Simulation summary

1. NO adsorbed on Ru(0001) precovered with 1.3 hfac per nm², 1.59 nm² cell, hfac: hexafluoroacetylacetonate: rev-vdW-DF2 (remark: this method missed its lab check on clean surfaces; the clean surface's cell may differ in width) shift in adsorption energy vs. the clean surface (positive if weaker) -0.05 eV
2. CH2OH adsorbed on Mo(110) precovered with 1.1 PhMe per nm², 1.75 nm² surface supercell: RPBE//rev-vdW-DF2 (remark: the same calculation in rev-vdW-DF2 missed its lab check on clean surfaces; the clean surface's cell may differ in width) shift in adsorption energy vs. the clean surface (positive if weaker) 0.32 eV
3. Rh(C2H4)2Cp adsorbed on Rh(211) precovered with 7.9 NH per nm², 1.78 nm² surface supercell: RPBE//rev-vdW-DF2 (remark: the same calculation in rev-vdW-DF2 missed its lab check on clean surfaces; it binds differently on the clean surface) shift in adsorption energy vs. the clean surface (positive if weaker) 0.57 eV